Computed values

gaseous IrCl (name: iridium monochloride) was studied in binary-encounter-Bethe (BEB) theory on Hartree-Fock orbitals with an ωB97M-V threshold (remark: not checked against measurements; its ionization threshold is unsure; Hartree-Fock's electronic state may differ from DFT's), where its total electron ionization cross section at 70 eV equals 9.43 Å², its total electron ionization cross section at 100 eV equals 9.10 Å², its total electron ionization cross section at 200 eV equals 7.21 Å², its total electron ionization cross section at 500 eV equals 4.24 Å² and its total electron ionization cross section at 1000 eV equals 2.57 Å². gaseous SiBr(NMe2)3 (name: bromotris(dimethylamino)silane) was studied in binary-encounter-Bethe (BEB) theory on Hartree-Fock orbitals with an ωB97M-V threshold (remark: not checked against measurements), where its total electron ionization cross section at 70 eV equals 29.8 Å², its total electron ionization cross section at 100 eV equals 28.9 Å², its total electron ionization cross section at 200 eV equals 22.8 Å², its total electron ionization cross section at 500 eV equals 13.3 Å² and its total electron ionization cross section at 1000 eV equals 8.03 Å². Within binary-encounter-Bethe (BEB) theory on Hartree-Fock orbitals with an ωB97M-V threshold, gaseous Si(SiMe3)Cl3 (name: trichloro(trimethylsilyl)silane) (remark: not checked against measurements) is found to have a total electron ionization cross section at 70 eV of 23.1 Å², a total electron ionization cross section at 100 eV of 22.2 Å², a total electron ionization cross section at 200 eV of 17.2 Å², a total electron ionization cross section at 500 eV of 9.88 Å² and a total electron ionization cross section at 1000 eV of 5.92 Å². gaseous Zn(OMe) (name: methoxozinc) was studied in binary-encounter-Bethe (BEB) theory on Hartree-Fock orbitals with an ωB97M-V threshold (remark: not checked against measurements), where its total electron ionization cross section at 70 eV equals 7.40 Å², its total electron ionization cross section at 100 eV equals 7.40 Å², its total electron ionization cross section at 200 eV equals 6.29 Å², its total electron ionization cross section at 500 eV equals 4.05 Å² and its total electron ionization cross section at 1000 eV equals 2.59 Å². Within binary-encounter-Bethe (BEB) theory on Hartree-Fock orbitals with an ωB97M-V threshold, gaseous Ti(OMe)3(SMe) (name: (methanethiolato)trimethoxotitanium) (remark: not checked against measurements; Hartree-Fock's electronic state may differ from DFT's) is found to have a total electron ionization cross section at 70 eV of 22.2 Å², a total electron ionization cross section at 100 eV of 21.9 Å², a total electron ionization cross section at 200 eV of 17.8 Å², a total electron ionization cross section at 500 eV of 10.7 Å² and a total electron ionization cross section at 1000 eV of 6.53 Å². gaseous NiH(dmap) (name: (1-dimethylamino-2-propoxo)hydridonickel) was studied in binary-encounter-Bethe (BEB) theory on Hartree-Fock orbitals with an ωB97M-V threshold (remark: not checked against measurements; its ionization threshold is unsure; Hartree-Fock's electronic state may differ from DFT's), where its total electron ionization cross section at 70 eV equals 18.2 Å², its total electron ionization cross section at 100 eV equals 18.4 Å², its total electron ionization cross section at 200 eV equals 15.5 Å², its total electron ionization cross section at 500 eV equals 9.64 Å² and its total electron ionization cross section at 1000 eV equals 6.00 Å². gaseous GaHBr (name: bromohydridogallium) was studied in binary-encounter-Bethe (BEB) theory on Hartree-Fock orbitals with an ωB97M-V threshold (remark: not checked against measurements), where its total electron ionization cross section at 70 eV equals 7.71 Å², its total electron ionization cross section at 100 eV equals 7.24 Å², its total electron ionization cross section at 200 eV equals 5.56 Å², its total electron ionization cross section at 500 eV equals 3.31 Å² and its total electron ionization cross section at 1000 eV equals 2.06 Å². gaseous OsI4 (name: osmium tetraiodide) was studied in binary-encounter-Bethe (BEB) theory on Hartree-Fock orbitals with an ωB97M-V threshold (remark: not checked against measurements; Hartree-Fock's electronic state may differ from DFT's), where its total electron ionization cross section at 70 eV equals 24.9 Å², its total electron ionization cross section at 100 eV equals 23.0 Å², its total electron ionization cross section at 200 eV equals 17.0 Å², its total electron ionization cross section at 500 eV equals 9.48 Å² and its total electron ionization cross section at 1000 eV equals 5.62 Å². Within binary-encounter-Bethe (BEB) theory on Hartree-Fock orbitals with an ωB97M-V threshold, gaseous Zr(SH)4 (name: tetrakis(sulfanyl)zirconium) (remark: not checked against measurements; Hartree-Fock's electronic state may differ from DFT's) is found to have a total electron ionization cross section at 70 eV of 19.4 Å², a total electron ionization cross section at 100 eV of 18.2 Å², a total electron ionization cross section at 200 eV of 13.7 Å², a total electron ionization cross section at 500 eV of 7.75 Å² and a total electron ionization cross section at 1000 eV of 4.62 Å². Within binary-encounter-Bethe (BEB) theory on Hartree-Fock orbitals with an ωB97M-V threshold, gaseous TaHCl2 (name: dichlorohydridotantalum) (remark: not checked against measurements; Hartree-Fock's electronic state may differ from DFT's) is found to have a total electron ionization cross section at 70 eV of 11.2 Å², a total electron ionization cross section at 100 eV of 10.7 Å², a total electron ionization cross section at 200 eV of 8.28 Å², a total electron ionization cross section at 500 eV of 4.77 Å² and a total electron ionization cross section at 1000 eV of 2.87 Å². gaseous GeOI (name: iodooxogermanium) was studied in binary-encounter-Bethe (BEB) theory on Hartree-Fock orbitals with an ωB97M-V threshold (remark: not checked against measurements; its ionization threshold is unsure), where its total electron ionization cross section at 70 eV equals 9.25 Å², its total electron ionization cross section at 100 eV equals 8.65 Å², its total electron ionization cross section at 200 eV equals 6.53 Å², its total electron ionization cross section at 500 eV equals 3.70 Å² and its total electron ionization cross section at 1000 eV equals 2.21 Å². gaseous AlCl2(NEtMe) (name: dichloro(ethylmethylamido)aluminium) was studied in binary-encounter-Bethe (BEB) theory on Hartree-Fock orbitals with an ωB97M-V threshold (remark: not checked against measurements), where its total electron ionization cross section at 70 eV equals 18.5 Å², its total electron ionization cross section at 100 eV equals 18.0 Å², its total electron ionization cross section at 200 eV equals 14.1 Å², its total electron ionization cross section at 500 eV equals 8.18 Å² and its total electron ionization cross section at 1000 eV equals 4.93 Å². Within binary-encounter-Bethe (BEB) theory on Hartree-Fock orbitals with an ωB97M-V threshold, gaseous W(O)H (name: hydridooxotungsten) (remark: not checked against measurements; Hartree-Fock's electronic state may differ from DFT's) is found to have a total electron ionization cross section at 70 eV of 6.66 Å², a total electron ionization cross section at 100 eV of 6.51 Å², a total electron ionization cross section at 200 eV of 5.28 Å², a total electron ionization cross section at 500 eV of 3.17 Å² and a total electron ionization cross section at 1000 eV of 1.94 Å². gaseous GeH(GeH3) (name: (germyl)hydridogermanium) was studied in binary-encounter-Bethe (BEB) theory on Hartree-Fock orbitals with an ωB97M-V threshold (remark: not checked against measurements), where its total electron ionization cross section at 70 eV equals 9.18 Å², its total electron ionization cross section at 100 eV equals 8.30 Å², its total electron ionization cross section at 200 eV equals 5.93 Å², its total electron ionization cross section at 500 eV equals 3.21 Å² and its total electron ionization cross section at 1000 eV equals 1.88 Å². Within binary-encounter-Bethe (BEB) theory on Hartree-Fock orbitals with an ωB97M-V threshold, gaseous SnMe(NH2) (name: amido(methyl)tin) (remark: not checked against measurements) is found to have a total electron ionization cross section at 70 eV of 10.0 Å², a total electron ionization cross section at 100 eV of 9.43 Å², a total electron ionization cross section at 200 eV of 7.16 Å², a total electron ionization cross section at 500 eV of 4.06 Å² and a total electron ionization cross section at 1000 eV of 2.43 Å². gaseous InH2(OSiMe3) (name: dihydrido(trimethylsiloxo)indium) was studied in binary-encounter-Bethe (BEB) theory on Hartree-Fock orbitals with an ωB97M-V threshold (remark: not checked against measurements), where its total electron ionization cross section at 70 eV equals 18.1 Å², its total electron ionization cross section at 100 eV equals 17.7 Å², its total electron ionization cross section at 200 eV equals 14.2 Å², its total electron ionization cross section at 500 eV equals 8.45 Å² and its total electron ionization cross section at 1000 eV equals 5.17 Å².